Computed values

compound & symmetry & theory & remark & formation energy from the elements [eV/atom] \\
\hline
VWTaO$_{6}$ & #102 & DFT (r2SCAN) & not the ground state & -2.58 \\